Q: What does PBEsol give for the ordered Zr0.5Ti0.5O2 (100) surface [Pmn2_1] (3.9 Å slab)?
A: The electron affinity χ is 3.4 eV.